DFT results

| Compound | Symmetry | Case | Theory | Remark | Result | lab value |
|---|---|---|---|---|---|---|
| ordered In0.5Ga0.5Sb | R3m, rhombohedral | substitutional Te on the Sb site (Te_Sb) (next to 4 In), 25% Te substitution | PBE+D3(BJ) | doubtful | average DOS within approximately ±0.4 eV of the Fermi level 0.341 states/eV per atom | - |
| Ge3N4 | P31c, trigonal | neutral N-site vacancy (V_N) (site 1 of 4), 28-atom simulation cell, N-rich chemical potentials | RPBE | doubtful: it includes the strain energy of another functional's geometry | energy of formation 1.54 eV | - |
| Sb2S3 | - | Cd substituting for Sb (5-fold site) in a sheet, 25% Cd | DFT-LDA | doubtful | work function Φ 5.50 eV | - |
| O2Sn | P42/nmc, tetragonal | - | SevenNet-0 (machine-learned potential) | - | heat of formation -1.54 eV per atom | O2Sn (tetragonal, P42/mnm): formation enthalpy = -577.6 kJ/mol (298.15 K) |
| AsBaCu2P | I4mm, tetragonal | substitutional Sb on the As site (Sb_As), substitution level 1/5 | optB88-vdW | - | average DOS within approximately ±0.4 eV of the Fermi level 0.446 states/eV per atom | - |
| Al4CuIr | I422, tetragonal | - | DFT (PBE) | - | a 6.075 Å; length of lattice vector c 5.008 Å | - |
| ordered In0.5Ga0.5S0.25Se0.75 | P3m1, trigonal | substitutional Cd on the Ga site (Cd_Ga) (next to 1 Ga and 3 Se), substitution level 1/8 | PET-OMat-S+D3(BJ) (machine-learned potential) | - | energy of substitution 0.81 eV | - |
| InCu3O2 | R-3m | (0001) surface, 13.0 Å film | DFT (PBEsol) | - | electron affinity (EA) 4.05 eV | - |
| ordered SnS0.5Se1.5 | Pm, monoclinic | two-dimensional crystal, number of layers: 3 | PBE+D3 | doubtful | electron affinity (EA) 5.78 eV | - |
| AuCa4InN2 | Amm2, orthorhombic | - | rev-vdW-DF2 | - | average DOS within approximately ±0.4 eV of the Fermi level 0.324 states/eV per atom | - |
| rutile IrO2 (001) surface | - | film thickness 8.0 Å | DFT-LDA | - | average DOS within approximately ±0.2 eV of the Fermi level 0.837 states/eV per atom | - |
| InGaS2 | R3m | sheet, 3 layers | HSE06@PBE | doubtful | electron affinity (EA) 4.79 eV | - |
| GaInMgO4 | R3m, rhombohedral | neutral Mg-site vacancy (V_Mg), vs. pure elements, 28 atoms/cell | SevenNet-l3i5+D3(BJ) (machine-learned potential) | - | energy of formation 8.80 eV | - |
| C3Ge3Si5Sn | Pm, monoclinic | - | LAK | doubtful: it includes the strain energy of another functional's geometry | heat of formation 0.37 eV per atom | - |
| ordered In0.5Ga0.25Al0.25P | Pmm2, orthorhombic | - | HSE06@PBE | - | computed band gap 1.90 eV | In0.5Ga0.25Al0.25P (alloy, F-43m): band gap = 2.25 eV (disordered alloy, at direct-indirect crossover composition) |
| CN2V2Zr (11-20) surface | P3m1, trigonal | film thickness 7.6 Å | DFT (PBEsol) | - | average DOS within approximately ±0.2 eV of the Fermi level 0.518 states/eV per atom | - |
| ordered ZnSe0.5S0.5 | P-4m2, tetragonal | - | PBE+U | doubtful: it includes the strain energy of another functional's geometry | E_mix (ref. ZnSe and ZnS, both F-43m) 9.635 meV atom⁻¹ | - |
| FeMnNi (110) surface | Pmmm, orthorhombic | film thickness 4.0 Å | r2SCAN meta-GGA | doubtful | work function Φ 4.69 eV | - |
| TaTi | Pm-3m, cubic | - | DFT (PBE) | - | average DOS within approximately ±0.4 eV of the Fermi level 1.836 states/eV per atom; mixing enthalpy (reference states: Ta and Ti, both in space group Im-3m) 58.47 meV atom⁻¹ | - |
| AgP2 (001) surface | P21/c, monoclinic | film thickness 10.7 Å | DFT (PBE) | doubtful: the gap is so narrow that the bands may be crossed or inverted | computed band gap 0.08 eV | - |
| Se6Sn2Ti | C2/m, monoclinic | - | DFT (PBE) | - | computed band gap 0.00 eV | - |
| Ca3F8Pb | P4/mmm, tetragonal | substitutional Bi on the Pb site (Bi_Pb), substitution level 1/4 | r2SCAN meta-GGA | doubtful | energy of substitution 2.70 eV | - |
| AlMoSi (0001) surface | P3212, trigonal | film thickness 6.6 Å | PET-MAD-S 1.6 (machine-learned potential) | - | surface energy per unit area 2.32 J/m² | - |
| In6P4SbAs | C2 | - | r2SCAN meta-GGA | - | computed band gap 0.38 eV | - |